First-principles data

* Ir2MnMo in P4/mmm, #123, neutral interstitial N atom (N(i)), 32-atom simulation cell, with respect to the elemental phases: r²SCAN (remark: doubtful: it includes the strain energy of another functional's geometry) formation energy 0.98 eV
* In5RhSc in P4/mmm, #123, neutral interstitial H atom (H(i)), 28-atom simulation cell, with respect to the elemental phases: r²SCAN+D3(BJ) formation energy 0.55 eV
* ordered YSc1.5In0.5N3 in Pmm2, #25, neutral Sc-on-Y antisite defect (ScY) (site 2 of 2), 24-atom simulation cell, with respect to the elemental phases: HSE (remark: doubtful: it includes the strain energy of another functional's geometry) formation energy -0.44 eV
* In2GaPAs2 in Pm, neutral P vacancy (next to 3 Ga and 1 In), 24-atom cell, from the pure elements: HSE (remark: doubtful: it includes the strain energy of another functional's geometry) formation energy 2.89 eV
* ordered In0.25Ga0.5Al0.25P in P1, #1, neutral In-on-Al antisite defect (InAl), 48-atom simulation cell, with respect to the elemental phases: PET-MAD-S 1.6 (machine-learned potential) formation energy 0.81 eV
* CaCo3O12V4 in Im-3, #204, neutral vanadium vacancy defect (Va(V)), 40-atom simulation cell, with respect to the elemental phases: r²SCAN+rVV10 formation energy 5.69 eV
* Be2Cl3I in Cm, neutral Be vacancy, 36-atom cell, from the pure elements: PET-OMat-S+D3(BJ) (machine-learned potential) formation energy 3.88 eV
* MgMoPt6 in P4/mmm, #123, neutral Pt vacancy defect (VPt) (next to 4 Mo and 8 Pt), 32-atom simulation cell, with respect to the elemental phases: r²SCAN formation energy 1.57 eV
* YCuZnAl2 in I4mm, neutral Y interstitial, 25-atom cell, from the pure elements: GGA-PBEsol formation energy 4.26 eV
* C6Hf7N2Ta in Cm, #8, neutral C vacancy defect (VC) (site 4 of 6), 48-atom simulation cell, with respect to the elemental phases: GGA-PBEsol formation energy 0.69 eV
* NbRh5Si in P4/mmm, #123, neutral Rh-on-Si antisite defect (RhSi), 28-atom simulation cell, with respect to the elemental phases: PET-OMat-S (machine-learned potential) formation energy 4.03 eV
* La4InCl5 in C2/m, neutral La vacancy (next to 5 Cl and 1 In), 30-atom cell, from the pure elements: HSE (remark: doubtful: it includes the strain energy of another functional's geometry) formation energy 0.61 eV
* Ga3AlP2As2 in Cmm2, neutral P-on-Ga antisite (site 2 of 2), 32-atom cell, from the pure elements: HSE (remark: doubtful: it includes the strain energy of another functional's geometry) formation energy 3.09 eV
* TaMoCuAl8 in Cm, neutral Al vacancy (next to 8 Al, 2 Mo and 2 Ta), 33-atom cell, from the pure elements: r²SCAN+SOC formation energy 2.04 eV
* AsGe3La8Te4 in R-3m, #166, neutral Ge vacancy defect (VGe), 32-atom simulation cell, with respect to the elemental phases: r²SCAN formation energy 2.95 eV
* AgGa2Sc4Zn in R-3m, #166, neutral Sc-on-Ga antisite defect (ScGa), 32-atom simulation cell, with respect to the elemental phases: r²SCAN formation energy 2.49 eV
* La5AlSe8 in I-4, neutral La vacancy (site 2 of 2), 28-atom cell, from the pure elements: SevenNet-0 (machine-learned potential) formation energy 2.34 eV
* PtS6SnZr in Cm, #8, neutral Zr vacancy defect (VZr), 36-atom simulation cell, with respect to the elemental phases: r²SCAN (remark: doubtful: it includes the strain energy of another functional's geometry) formation energy 8.15 eV
* GaAl6As6Sb in R3m, neutral Sb-on-Al antisite (site 4 of 6), 42-atom cell, from the pure elements: HSE (remark: doubtful: it includes the strain energy of another functional's geometry) formation energy 2.97 eV
* MgCu4Sn-type LaMgNi4, neutral La vacancy defect (VLa), 24-atom simulation cell, with respect to the elemental phases: AM05 (remark: doubtful: it includes the strain energy of another functional's geometry) formation energy 3.13 eV
* Bi2SbSe3 in P-3m1, #164, neutral Bi interstitial (Bi(i)), 36-atom simulation cell, with respect to the elemental phases: r²SCAN+D4 formation energy 2.03 eV
* ordered Cd0.75Hg0.25S in P1, #1, neutral Cd vacancy defect (VCd) (site 6 of 6), 32-atom simulation cell, with respect to the elemental phases: DFT-LDA (remark: doubtful: it includes the strain energy of another functional's geometry) formation energy 4.18 eV
* Mo2Re2S7Se in Pm, neutral Mo vacancy (next to 5 S and 1 Se), 24-atom cell, from the pure elements: HSE06+D3(BJ) (remark: doubtful: it includes the strain energy of another functional's geometry) formation energy 4.98 eV
* GePt3Si3Ti in Pm, #6, neutral Ge-on-Si antisite defect (GeSi) (next to 5 Pt, 2 Si and 1 Ti), 32-atom simulation cell, with respect to the elemental phases: r²SCAN+SOC (remark: doubtful: it includes the strain energy of another functional's geometry) formation energy 0.45 eV
* In4As3Sb in P1, neutral O interstitial, 32-atom cell, from the pure elements: DFT-LDA (remark: doubtful: it includes the strain energy of another functional's geometry) formation energy -1.26 eV
* Cu2PdPt8 in P-1, #2, neutral Cu vacancy defect (VCu), 33-atom simulation cell, with respect to the elemental phases: HSE (remark: doubtful: it includes the strain energy of another functional's geometry) formation energy 1.55 eV
* Ni2Sc5Sn in Fmmm, #69, neutral Ni-on-Sn antisite defect (NiSn), 32-atom simulation cell, with respect to the elemental phases: SCAN+rVV10 (remark: doubtful: it includes the strain energy of another functional's geometry) formation energy 1.47 eV
* Al2As5Ga6N3 in P1, #1, neutral Ga vacancy defect (VGa) (site 4 of 6), 32-atom simulation cell, with respect to the elemental phases: mBEEF (remark: doubtful: it includes the strain energy of another functional's geometry) formation energy 2.06 eV
* Ag2PtY in I4/mmm, #139, neutral Ag vacancy defect (VAg), 36-atom simulation cell, with respect to the elemental phases: GGA-PBEsol formation energy 0.94 eV
* PtSe10Sn4 in P-3m1, #164, neutral Sn vacancy defect (VSn) (site 2 of 2), 45-atom simulation cell, with respect to the elemental phases: rVV10 formation energy 3.61 eV
* ordered W0.75Mo0.25S0.75Te1.25 in P1, #1, neutral S vacancy defect (VS) (site 3 of 3), 24-atom simulation cell, with respect to the elemental phases: MACE-MPA-0 (machine-learned potential) (remark: doubtful: it includes the strain energy of another functional's geometry) formation energy 3.37 eV
* ordered TiPtS1.5Se2.5 in Pm, #6, neutral S vacancy defect (VS) (site 1 of 3), 24-atom simulation cell, with respect to the elemental phases: DFT-LDA (remark: doubtful: it includes the strain energy of another functional's geometry) formation energy 3.47 eV